Calculated properties

Calculations on Sr3IrO6 (space group P21/c) with r²SCAN yield a hole mass (along b) of 2.7 m_e, a hole mass (along a) of 4.6 m_e and a hole mass (normal to the ab plane) of 12 m_e.

Calculations on Ca5MnBr12 (space group C2/m) with r2SCAN+U+rVV10 yield a hole mass (at 3° from a) of 24 m_e and a hole mass (along b) of 29 m_e.